First-principles data

RPBE ΔSCF on r2SCAN+rVV10 geometries gives a Si atom (in SiH; bonded to H, and to 4 W of the surface) of reacted SiH2I2 (split into SiH2 (on W) and 2 × I (on W)) on clean (110) surface of tungsten (surface concentration Γ = 0.88 nm⁻²) (remark: its lab check passed, but had no case like this; other products may be lower) a core-level Si 2p3/2 binding energy (from the Fermi level, calibrated to one measured line) of 99.48 eV.
optB88-vdW//rev-vdW-DF2 gives (CH3)3CN* → CH3C(CH2)(CH3)N* + H* on N-precovered, Si-terminated tetragonal MoSi2(112) (7.3 N/nm²) (periodic surface cell of 1.24 square nanometres) (remark: the same calculation in rev-vdW-DF2 missed its lab check on clean surfaces' barriers; the surface itself rearranges; the layer rearranges into a higher form than its reference, and a lower one may exist; the layer has a lower arrangement that the search missed; may include a further rebuilding of the surface) a reverse activation barrier from the separately adsorbed products of 2.60 eV.
rev-vdW-DF2 predicts that an isolated Nb adatom on H-passivated Si(111) with one H per top-layer Si atom (adsorbate–surface reactions permitted) (remark: the same calculation in r2SCAN+rVV10 missed its lab check; it reacts with the surface, and a lower structure may well be missing; the program warned about an electronic state) has a binding energy against the free atom (positive if bound) of 3.92 eV.
r2SCAN + T-matrix and Boltzmann transport predicts that Zr_{C} in 4H-SiC (polytype 4H, site C(k), defect charge +2, Zr off-site after relaxation, defect density 1e20 cm^-3, scattering by free carriers excluded) (remark: this method missed its lab check on dopants that give free carriers; the defect's scattering is probably a little low) has a mean phonon-defect scattering rate from the force-constant change alone (2 THz) of 0.63 ns⁻¹, a mean phonon-defect scattering rate from the force-constant change alone (3 THz) of 4.1 ns⁻¹, a mean phonon-defect scattering rate from the force-constant change alone (4 THz) of 29 ns⁻¹, a mean phonon-defect scattering rate from the force-constant change alone (6 THz) of 140 ns⁻¹, a mean phonon-defect scattering rate from the force-constant change alone (8 THz) of 190 ns⁻¹ and a mean phonon-defect scattering rate from the force-constant change alone (12 THz) of 230 ns⁻¹.